First-principles data

At the hybrid DFT (HSE06) level, the Ca_Ga–F_N center in wurtzite GaN (lowest-energy configuration for each charge state) (remark: it may have changed its form; a charge isn't stable at this strain; not checked against measurements) shows a thermodynamic transition level ε(+1/-1) relative to the valence band maximum under +2% biaxial strain in the (001) plane of 3.058 eV.
According to hybrid DFT (HSE06), Hf on Al's site next to interstitial H in wurtzite AlN (space group P63mc) (in its lowest form at each charge) (remark: a charge isn't stable at this strain; not checked against measurements) has a thermodynamic transition level ε(0/-1) relative to the valence band maximum under +2% biaxial strain in the (001) plane of 5.237 eV.